crystal & space group & functional & remark & result \\
\hline
MoSi2-type FeAl$_{2}$ & - & DFT-r2SCAN & - & highest magnetic moment on any atom 0.91 μ_B; net magnetization 0.00 T; absolute value of the spin polarization at E$_{F}$ 0.00 %; energy of the lowest non-ferromagnetic order relative to the ferromagnetic state -17.5 meV per magnetic atom \\
BeV$_{3}$N$_{4}$ & No. 186 & DFT-r2SCAN & the magnetic order is undecided & highest magnetic moment on any atom 0.75 μ_B; net magnetization 0.18 T; absolute value of the spin polarization at E$_{F}$ 86 % \\